Calculated properties

Pt2Si (I4/mmm), in shear on (011) along [100], other stresses relaxed by r²SCAN -> separation of the platinum–silicon neighbours most extended by the load when sheared to 7.9% strain 2.558 angstrom, separation of the platinum–silicon neighbours most extended by the load when sheared to 8.3% strain 2.562 angstrom